Computed values

formula & space group & functional & density of states at the Fermi level [per eV per atom] \\
\hline
Cr5Rh & Cmmm & DFT (r2SCAN) & 0.57 \\
La3IrZn & Fmmm & DFT (r2SCAN) & 0.82 \\